DFT results

Task: estimate the mBJ result for Li8SnPbO8 (Amm2).
Answer: CBM effective mass 0.82 m₀

Task: estimate the DFT (PBEsol) result for Al2CaS4 (I422) (-0.8% [100] uniaxial strain).
Answer: CBM effective mass 0.47 m₀

Task: estimate the PBEsol+D3(BJ) result for AlCsSe2 (C2/c).
Answer: CBM effective mass 0.26 m₀

Q: What does vdW-DF-cx give for C32H30O8S2 (P-1) (under 1.5 GPa pressure) (remark: doubtful)?
A: The CBM effective mass is 3.80 m₀.

Task: estimate the r²SCAN+rVV10 result for C10H6Se2 (P-1) (at 0.5 GPa).
Answer: CBM effective mass 1.26 m₀

Q: What does WC give for BaBrS (C2/m)?
A: The CBM effective mass is 0.67 m₀.

Task: estimate the LAK result for Pb3Ge5Se2Te6 (Cm) (-1% uniaxial strain along [100]).
Answer: CBM effective mass 0.44 m₀

Task: estimate the GLLB-SC result for Na2Se2Sr (P-3m1) (+2% equibiaxial strain in (11-20)).
Answer: CBM effective mass 0.28 m₀

Task: estimate the DFT (PBEsol) result for BiCsInK (R3m) (under 0.5 GPa pressure).
Answer: CBM effective mass 0.43 m₀

Task: estimate the DFT (r2SCAN) result for MgAlNO (Pmc21).
Answer: CBM effective mass 0.32 m₀

Task: estimate the DFT (r2SCAN) result for CsHI2 (I4/mcm) (-1% uniaxial strain along [100]).
Answer: CBM effective mass 0.68 m₀

Task: estimate the DFT (r2SCAN) result for F2NbO8Ti2V (Cm) (cell parameters taken from Zr2NbVO8F2) (remark: doubtful).
Answer: CBM effective mass 2.14 m₀

Q: What does DFT (r2SCAN) give for BeHg3S4 (I-42m)?
A: The CBM effective mass is 0.10 m₀.

Q: What does r²SCAN+rVV10 give for C5H8S3 (C2/c)?
A: The CBM effective mass is 2.48 m₀.

Q: What does DFT (PBEsol) give for beta-CCuNS (P6_3mc) (-2.4% [1-100] uniaxial strain)?
A: The CBM effective mass is 0.76 m₀.

Task: estimate the hybrid DFT (HSE06) result for AlGaP2Te4Se4 (P1).
Answer: CBM effective mass 0.61 m₀